NiPt (C2/m), neutral Pt vacancy (next to 8 Ni and 4 Pt), 32-atom simulation cell, Ni-rich chemical potentials / r2SCAN meta-GGA / formation enthalpy: 1.58 eV
Mg2VI6 (C2/m), ultrathin sheet, 1L / PBEsol+DMFT / largest persistent d-electron local moment in the paramagnet: 3.019 Bohr magnetons / largest instantaneous d-shell moment m_inst: 3.108 Bohr magnetons
IrGa2O6 (Pnnm) / HSEsol+SOC / density of electronic states g(E) within roughly 0.4 eV on either side of the Fermi level: 0.184 states/eV per atom
ordered AlAs0.4Sb0.6 (R3m), (11-20) slab, slab thickness = 8.4 Å / HISS / electron affinity: 4.01 eV
Mg3Pd3Ga2 (Cmcm), (001) slab, slab thickness = 6.5 Å / r2SCAN meta-GGA / surface energy σ: 1.04 J/m2
Ag8Sn (I4/mmm), (001) slab, slab thickness = 4.1 Å / HSE06 hybrid DFT / calculated VBM–CBM gap: 0.00 eV
Hf2TiVN4 (R-3m) / r2SCAN meta-GGA / formation energy per atom: -1.69 eV per atom
Ba5SnS6 (C2/m), (010) slab, slab thickness = 13.3 Å / DFT-LDA / electron affinity: 1.42 eV
Mg2ScPd (F-43m) / r²SCAN+rVV10 / density of electronic states g(E) within roughly 0.2 eV on either side of the Fermi level: 0.762 states/eV per atom / Fermi velocity averaged over the Fermi surface: 3.923 10⁵ m/s
CsMg2Cd2As3 (Pmmm), Cd-site Hg, 1 of 8 replaced / PBEsol+D3(BJ) (remark: doubtful: it includes the strain energy of another functional's geometry) / substitutional energy: 0.27 eV
V2IrCoSi2 (Pm), neutral vanadium vacancy (site 4 of 8), 48-atom simulation cell, with respect to the elemental phases / DFT (PBEsol) / formation enthalpy: 2.95 eV
Ag5In4 (P-1), neutral In vacancy (next to 9 Ag and 3 In), 36-atom supercell / DFT (PBEsol) / density of electronic states g(E) within roughly 0.4 eV on either side of the Fermi level: 0.330 states/eV per atom
NbIr (Pmma), Cu substituting for Nb (site 2 of 2), 1 in 12 / r²SCAN+SOC (remark: doubtful: it includes the strain energy of another functional's geometry) / substitutional energy: 1.15 eV
LiSbF6 (R-3), Li-site Hg, 1 of 4 replaced / r2SCAN meta-GGA (remark: doubtful) / substitutional energy: 5.96 eV
MnCo7 (Fm-3m), neutral Co vacancy (next to 10 Co and 2 Mn), 32-atom cell / r²SCAN+rVV10 / density of electronic states g(E) within roughly 0.4 eV on either side of the Fermi level: 0.719 states/eV per atom / near-EF spin polarization: -58.17 % / total spin moment ms of the cell: 62.36 Bohr magnetons / highest spin magnetic moment among all atomic sites: 3.452 Bohr magnetons
Rh2Zn (I4/mmm), (001) surface, 21.9 Å film / PET-OMAD-S (machine-learned potential) / surface energy σ: 2.77 J/m2
Ca2LaAg2Ge2 (R-3m), (11-20) slab, slab thickness = 6.8 Å / HSE06 hybrid DFT / density of electronic states g(E) within roughly 0.2 eV on either side of the Fermi level: 0.390 states/eV per atom
YZnGa3, (100)-oriented slab, thickness ≈ 8 Å, Sn substituted for the outermost Ga / HSE06 hybrid DFT (remark: doubtful) / density of electronic states g(E) within roughly 0.2 eV on either side of the Fermi level: 0.284 states/eV per atom
HgZn2SSe2 (Imm2) / r2SCAN meta-GGA / calculated VBM–CBM gap: 0.85 eV
ordered Sr2.5Ca0.5Zn2 (P4/mmm) / BEEF-vdW / density of electronic states g(E) within roughly 0.2 eV on either side of the Fermi level: 0.832 states/eV per atom
Hf2Ni2Ga (P4/mbm), (100) slab, slab thickness = 10.3 Å / r2SCAN meta-GGA / density of electronic states g(E) within roughly 0.2 eV on either side of the Fermi level: 0.777 states/eV per atom
Ag2InAsTe4 (I-4), Bi substituting for As, 1 in 4 / DSH / calculated largest energy gap near the Fermi level: 1.196 eV / calculated gap between the highest occupied and lowest unoccupied levels: 1.196 eV
TmSeO3Cl (Pnma), (010) slab, slab thickness = 6.9 Å / DFT (PBEsol) / IP: 6.84 eV
Cs2KI3, (11-20)-oriented slab, slab thickness ca. 10 Å, Miller indices {110} in the underlying cubic lattice, Tl substitution at the outermost Cs positions / DFT (PBEsol) / average nearest-neighbour interatomic distance: 3.424 Å / z_max − z_min of the atomic positions: 7.679 Å / distance from a substituted site to the nearest host atom in the film: 3.335 Å